With DFT-r2SCAN, we obtain for the (110) Ni3Co4Ru surface (Pmm2) (thickness t = 4.1 Å) (remark: doubtful) a surface formation energy of 2.1 J m⁻². Calculations on the (001) surface of Ni8Sn2Sb (Immm) (16.4 Å film) with PET-OMat-S (machine-learned potential) yield a surface formation energy of 1.8 J m⁻². Calculations on the (110) surface of MgHN (Ama2) (5.3 Å film) with rev-vdW-DF2 (remark: doubtful: it includes the strain energy of another functional's geometry) yield a surface formation energy of 1.2 J m⁻². Calculations on the (100) AlGaAsSb surface (Pmm2) (thickness t = 14.6 Å) with WC (remark: doubtful: it includes the strain energy of another functional's geometry) yield a surface formation energy of 0.7 J m⁻². With r2SCAN+SOC, we obtain for the (100) AgSr2 surface (Pnma) (thickness t = 8.8 Å) a surface formation energy of 0.5 J m⁻². With DFT-r2SCAN, we obtain for the (10-10) surface of Ti3TaNb2Ru6 (P-3m1) (7.6 Å film) a surface formation energy of 2.5 J m⁻². With SevenNet-0 (machine-learned potential), we obtain for the (110) ordered CoIn0.2Al0.8 surface (P4/mmm) (thickness t = 6.0 Å) a surface formation energy of 1.9 J m⁻². Calculations on the (110) surface of AgInSn3 (C2/m) (12.7 Å film) with DFT-r2SCAN yield a surface formation energy of 0.4 J m⁻².